Simulation summary

With r²SCAN, we obtain for ordered Mg0.25Cd0.125Zn0.625O (space group Cm) ((001) biaxial strain, ε = +0.5%) a mean electron effective mass of 0.24 m_e.